Computed values

We ran GGA-PBEsol on InGa5As6 (space group Pmm2) (under +4.5% shear between [001] and [100]) and found that its energy relative to the unstrained cell is 7.384 meV/atom and its shear stress is 2.220 GPa.